Computed values

Task: estimate the r2SCAN meta-GGA result for hcp erbium.
Answer: interband ε2 at 0.5 eV 25, interband ε2 at 0.75 eV 23, interband ε2 at 1 eV 23, interband ε2 at 1.25 eV 23, interband ε2 at 1.5 eV 21 and interband ε2 at 2 eV 18

Q: What does r2SCAN meta-GGA give for Ba1 O6 Os1 Sc1 [#149]?
A: The real part ε1 of the complex permittivity for 633 nm light is 7.2 and the imaginary part of the dielectric function at 633 nm is 0.12.

Task: estimate the r2SCAN meta-GGA result for Zn2 Zr5 [#15].
Answer: Zr 4d PDOS per atom integrated over occupied states 3.3, EF-referenced center of mass of the occupied Zr 4d partial DOS -1.52 eV, Zn 3d PDOS per atom integrated over occupied states 9.9 and EF-referenced center of mass of the occupied Zn 3d partial DOS -7.17 eV

Task: estimate the r2SCAN+rVV10 result for CsLiSeCl6 [P312].
Answer: mn* parallel to the (001) plane 10 m₀ and c-axis electron effective mass 6.2 m₀

Q: What does r2SCAN meta-GGA give for Cd1 Cl2 O1 Pb1 [#14]?
A: The formation energy from the elements is -1.39 eV atom⁻¹.

Q: What does r2SCAN+rVV10 give for Cs1 In1 Se3 Yb1 [#63]?
A: The spin contribution to the total magnetic moment with SOC is 0.10 μB per formula unit.

Q: What does r2SCAN meta-GGA give for In3Ga [Pmmn]?
A: The DOS at EF is 0.40 per eV per atom.

Q: What does r2SCAN meta-GGA give for Ag1 La1 Zr2 [#99]?
A: The plasma frequency is 3.60 eV, the rms electron group velocity at EF is 3.87 ×10⁵ m/s, the product of electrical resistivity ρ and carrier mean free path λ is 15.6 ×10⁻¹⁶ Ω m², the smallest intraband plasma frequency is 2.98 eV, the max. plasma freq. is 3.88 eV and the ρ × λ (best axis) is 13.5 ×10⁻¹⁶ Ω m².

Q: What does r2SCAN+U give for Ca1 Mo1 O6 Y2 [#1]?
A: The maximum spin moment within an atomic sphere is 1.11 μ_B.

Task: estimate the r2SCAN+U result for Cl8 Na2 Ni3 [#166].
Answer: hole eff. mass (ab plane) 2.1 m₀

Task: estimate the r2SCAN+rVV10 result for 1T-TiSeS [P3m1].
Answer: reflectivity at 450 nm 27 %, reflectivity at 550 nm 39 %, reflectivity at 633 nm 52 % and reflectivity at 650 nm 53 %

Q: What does r2SCAN+SOC give for Ba2 Fe2 Li1 N3 [#15]?
A: The mL(Fe) with the spin axis along [1 0 −0.48] is 0.035 μ_B and the Fe orbital moment for magnetization along the b axis is 0.036 μ_B.

Q: What does r2SCAN shifted to the HSE06 gap give for Gd1 Na9 S12 Si4 [#5]?
A: The absorption threshold for vertical transitions at α = 1 μm⁻¹ is 4.09 eV, the calculated blueshift of the absorption onset from the bandgap is 0.66 eV, the absorption threshold for vertical transitions at α = 10 μm⁻¹ is 5.13 eV, the direct-transition absorption coefficient α(589 nm) is 0.00 per μm and the ideal solar cell efficiency for a 0.5 μm thick absorber with direct absorption only is 0.2 %.

Q: What does r2SCAN meta-GGA give for La3Ag2Zn3 [Cmcm]?
A: The plasma frequency is 2.52 eV, the rms electron group velocity at EF is 2.43 ×10⁵ m/s, the product of electrical resistivity ρ and carrier mean free path λ is 21.1 ×10⁻¹⁶ Ω m², the smallest intraband plasma frequency is 2.35 eV, the max. plasma freq. is 2.78 eV and the ρ × λ (best axis) is 18.7 ×10⁻¹⁶ Ω m².

Task: estimate the r2SCAN meta-GGA result for Au2 Mn1 Pd3 [#65].
Answer: incompressibility 158 GPa

Q: What does r2SCAN meta-GGA give for Bi1 Ga1 O5 Zr1 [#15]?
A: The mean Bi Bader volume is 18.6 Å³, the mean Ga Bader volume is 8.8 Å³, the mean Zr Bader volume is 10.0 Å³ and the mean O Bader volume is 14.5 Å³.

Q: What does r2SCAN+U give for Ac2 Fe1 O6 Zn1 [#12]?
A: The Zn-site Vzz is 0.25 ×10²¹ V/m², the EFG asymmetry parameter η at the Zn site is 0.54, the magnitude of CQ(Zn) is 0.751 MHz, the position of the highest-frequency peak in the zinc NQR spectrum is 0.214 MHz, the Fe-site Vzz is 0.23 ×10²¹ V/m² and the EFG asymmetry parameter η at the Fe site is 0.42.

Q: What does r2SCAN meta-GGA give for HfTa2Nb3 [P4/mmm]?
A: The reflectivity at 450 nm is 46 %, the reflectivity at 550 nm is 48 %, the reflectivity at 633 nm is 60 % and the reflectivity at 650 nm is 62 %.

Q: What does r2SCAN meta-GGA give for Ba2Mg6Si3 [P-62m]?
A: The real part ε1 of the complex permittivity for 633 nm light is 12 and the imaginary part of the dielectric function at 633 nm is 16.

Task: estimate the r2SCAN meta-GGA result for Dy1 Ge2 Pd2 [#139].
Answer: Ge 4p PDOS per atom integrated over occupied states 2.9 and EF-referenced center of mass of the occupied Ge 4p partial DOS -3.58 eV

Task: estimate the r2SCAN meta-GGA result for Ca1 I1 O6 Rh1 [#163].
Answer: hole eff. mass (ab plane) 5.3 m₀ and c-axis hole effective mass 19 m₀

Q: What does r2SCAN+rVV10 give for As4 Ba3 In2 [#58]?
A: The mean Ba Bader volume is 28.9 Å³, the mean In Bader volume is 24.2 Å³ and the mean As Bader volume is 38.6 Å³.

Task: estimate the r2SCAN+rVV10 result for BaSr2SnN [P4/mmm].
Answer: calculated energy band gap 0.00 eV

Task: estimate the r2SCAN meta-GGA result for Co1 Sb3 Zr5 [#193].
Answer: relative change in magnetic moment per unit volumetric strain, (dM/M)/(dV/V) 1.40 and B 122 GPa

Q: What does r2SCAN+SOC give for Cr3Ru [P4/mmm]?
A: The magnetocrystalline anisotropy energy per unit volume is -1.77 MJ/m³, the anisotropy energy E_ani is -0.19 meV per magnetic atom and the spin magnetization μ₀M is 0.44 T.

Task: estimate the r2SCAN meta-GGA result for K2TeO3 [P-3].
Answer: O 2p PDOS per atom integrated over occupied states 5.1 and VBM-referenced center of mass of the occupied O 2p partial DOS -1.66 eV

Task: estimate the HSE06 hybrid DFT result for Cs3RbRu2O8 [P-3m1].
Answer: calculated energy band gap 2.67 eV

Q: What does r2SCAN+rVV10 give for C₂₀H₈CoN₆S₈ [#2]?
A: The formation energy from the elements is 0.22 eV atom⁻¹.

Task: estimate the r2SCAN meta-GGA result for Nb1 Ni2 Sc1 Sn2 [#31].
Answer: calculated SOC-corrected minimum direct gap 0.55 eV

Q: What does r2SCAN+U+rVV10 shifted to the HSE06 gap give for MgMnI4 [R-3m]?
A: The long-wavelength limit of the optical refractive index n∞ is 2.09, the optical dielectric constant is 4.38, the n(589 nm) is 2.16, the double refraction at long wavelengths is 0.044, the birefringence at 589 nm is 0.053 and the Abbe coefficient is 23.

Task: estimate the HSE06 hybrid DFT result for C4 K1 La1 N8 Si1 [#18].
Answer: calculated energy band gap 5.23 eV

Q: What does r2SCAN meta-GGA give for Pd2PtAl [I4/mcm]?
A: The calculated energy band gap is 0.00 eV.